Computed values

Crystal, System, Functional, Remark, Highest Γ-point phonon frequency [1/cm]
WC-type niobium nitride, ε_biax = +2% in the (11-20) plane, PBE, without LO-TO splitting, 485